Simulation summary

MnFe5GeGa (Amm2), +1.5% uniaxial strain along [010], other dimensions held; DFT-r2SCAN; net magnetic moment μ 1.81 μB per atom
magnesium vanadium boride MgV2B6 (P6/mmm); HLE17; theoretical band gap 0.00 eV